Computed values

Formula	Space group	System	Method	Remark	Result
InGa7P5As3	Pm	neutral Ga vacancy (site 6 of 7), 32-atom cell, from the pure elements	DFT (r2SCAN)	-	E$_{form}$ 4.48 eV
thallium fluoride	No. 57	2D sheet, 2L	r2SCAN+rVV10	-	IP 5.93 eV
Mg2Cd3S5	R-3m	(11-20) surface, 3.8 Å film	hybrid DFT (HSE06)	-	IP 6.14 eV
Zr$_5$Pb$_3$O	No. 193	-	hybrid DFT (HSE06)	-	electronic density of states near the Fermi level (within about 0.4 eV) 0.443 states/eV per atom
(100)-oriented Al$_2$PAs surface	No. 29	3.4 Å thick film	hybrid DFT (HSE06)	-	calculated bandgap energy 2.68 eV
lanthanum vanadite	-	thin film exposing the (100) face, ~8 Å thick, outermost O replaced by S	PBEsol+DMFT	-	largest long-lived d-shell local moment in the paramagnetic state 1.870 Bohr magnetons; largest unscreened (instantaneous) d-shell local moment 2.167 Bohr magnetons
TiNb$_2$TaCo$_4$Si$_4$	No. 25	-	PET-OMat-S (machine-learned potential)	-	elastic Debye temperature θ$_D$ 400.4 K
(101)-oriented Hf$_2$Ge surface	No. 140	4.1 Å thick film	MS-B86bl	-	electronic density of states near the Fermi level (within about 0.2 eV) 1.028 states/eV per atom
(11$\bar{2}$0)-oriented TiNb$_2$N$_3$ surface	No. 187	7.3 Å thick film	DFT (r2SCAN)	-	surface energy γ 2.89 J/m²
TaRu2RhAl2	P4mm	neutral Ru vacancy (site 3 of 4), 48-atom cell, from the pure elements	BEEF-vdW	doubtful: it includes the strain energy of another functional's geometry	E$_{form}$ 1.61 eV
Ba$_2$Pt$_3$PdGe$_4$	No. 115	-	revTPSS	-	electronic density of states near the Fermi level (within about 0.4 eV) 0.547 states/eV per atom
Pd$_3$Al	No. 127	-	DFT (r2SCAN)	doubtful: it includes the strain energy of another functional's geometry	formation energy from the elements -0.64 eV atom⁻¹
Ge$_2$SSe	No. 14	-	TASK	-	hole conductivity effective mass (directional harmonic mean) 0.408 m0
AgSn$_5$	No. 69	-	DFT-PBEsol	-	electronic density of states near the Fermi level (within about 0.4 eV) 0.455 states/eV per atom
CdHgTe2	I-42d	(110) surface, 13.8 Å film	HISS	-	CBM depth below vacuum 4.08 eV
MgYNi$_4$	No. 216	neutral Mg monovacancy, 24 atoms per supercell	rVV10	-	electronic density of states near the Fermi level (within about 0.4 eV) 0.944 states/eV per atom
MgCd4ZnTe6	P3m1	Tl substituting for Cd (site 3 of 4), 1 in 12	DFT (LDA)	doubtful	net spin magnetisation per cell 0.332 Bohr magnetons; highest spin moment of any atom 0.052 Bohr magnetons
Zr$_2$Pd$_9$Ag	No. 123	-	DFT (r2SCAN)	-	electronic density of states near the Fermi level (within about 0.4 eV) 0.540 states/eV per atom
(100)-oriented Cd$_3$Zn$_2$S$_3$Se$_2$ surface	No. 44	8.1 Å thick film	hybrid DFT (HSE06)	-	mean nearest-neighbour (NN) spacing 2.421 angstrom; slab thickness d between the centres of the outermost atoms 6.751 angstrom; shortest interatomic distance 2.296 angstrom
(11$\bar{2}$0)-oriented LaZrSbO$_6$ surface	No. 149	10.8 Å thick film	hybrid DFT (HSE06)	-	mean nearest-neighbour (NN) spacing 2.003 angstrom; slab thickness d between the centres of the outermost atoms 9.909 angstrom; shortest interatomic distance 1.883 angstrom
SrAgCrSe$_3$	No. 11	neutral Sr monovacancy, 24-atom cell, chemical potentials of the pure elements	MACE-MPA-0 (machine-learned potential)	-	E$_{form}$ 4.06 eV
Y$_3$AsS$_2$	No. 71	-	DFT-PBEsol	-	formation energy from the elements -1.99 eV atom⁻¹
TiMoAl2	Imm2	(100) surface, 12.2 Å film	vdW-DF3-opt2	doubtful: it includes the strain energy of another functional's geometry	surface energy γ 2.24 J/m²
GaAl2Sb3	P2	In substituting for Ga, 1 in 4	hybrid DFT (HSE06)	-	calculated maximum gap around the Fermi energy 1.247 eV; calculated ε(lowest unoccupied) − ε(highest occupied) 1.247 eV